DFT results

HSE03 gives Yb on the Ba site in BaCrS₃ [P6₃/mmc, hexagonal] (25% Yb) a density of states within about 0.4 eV of the Fermi level of 0.432 states/eV per atom, a spin polarisation near the Fermi level of 47.29 %, a net spin moment of the cell of 8.191 μB and a largest spin moment on one atom of 2.369 μB.

DFT-r2SCAN predicts that C₃Ge₇Sn₂ [Cm, monoclinic] has a lattice constant a of 16.32 Å, a lattice constant b of 3.735 Å and a lattice constant c of 7.461 Å.

DFT-PBEsol predicts that a (101̄0)-oriented film of ordered Ba₀.₅Sr₀.₅ (about 11 Å thick, with Eu for the outermost Ba) has a work function of 2.60 eV.

DFT-r2SCAN predicts that AsC₂SbSc₄ [Amm2, orthorhombic] has a density of states within about 0.4 eV of the Fermi level of 0.256 states/eV per atom.

DFT (LDA) gives a neutral Ge vacancy in Pd2Ge [I4/mmm] (24-atom cell) a density of states within about 0.4 eV of the Fermi level of 0.330 states/eV per atom.

DFT-PBEsol gives the (100) surface plane of Co₈Pt₃ [C2/m, monoclinic] (11.7 Å film) a theoretical band gap of 0.00 eV.

DFT-r2SCAN predicts that a two-dimensional (2D) nanosheet of Bi₂SSb₂SeTe₄ has an ionization potential of 5.36 eV.

DFT-r2SCAN predicts that the (112̄0) surface plane of Co₅FePd [R3m, rhombohedral] (5.1 Å film) has a magnetic moment of 1.81 μB/atom.

DFT-r2SCAN gives a neutral vacant Bi site (site 2 of 3) in Bi₃Cs₄Tl [Pmm2, orthorhombic] (32-atom cell, from the pure elements) a formation energy of 1.81 eV.

DFT-HSE06 gives I on the Te site (site 2 of 2) in GeSc₄Te₃ [Cmmm, orthorhombic] (1 in 12) (remark: doubtful: it includes the strain energy of another functional's geometry) a substitution energy of 1.45 eV.

DFT (LDA) gives Ca on the Y site in Pb₃Y [Pm3̄m, cubic] (12.5% Ca) (remark: doubtful) a density of states within about 0.4 eV of the Fermi level of 0.494 states/eV per atom.

PET-MAD-S 1.6 (machine-learned potential) predicts that Ga4SeS3Te2 [Cm] has a volume of 26.7 Å³/atom.